Calculated properties

r²SCAN ΔSCF on r²SCAN+rVV10 geometries predicts that a surface Ru atom (bonded to H and 9 Ru, and to Al of the adsorbate; level with the adsorbate-free surface's top heavy atom; one of 3 alike) beside intact adsorbed AlH3(NMe3) on bare Ru(0001) slab (adsorption density 0.99 nm⁻²) (remark: its lab check passed, but had no case like this) has a BE(Ru 3d5/2) relative to the Fermi edge with single-line experimental calibration of 279.75 eV, an EB(Ru 3d5/2) − EB(substrate Ru 3d5/2) of -0.24 eV, an initial-state contribution to the Ru 3d5/2 core-level shift relative to the substrate peak of -0.32 eV and a relaxation contribution to the Ru 3d5/2 chemical shift with respect to the substrate peak of 0.08 eV.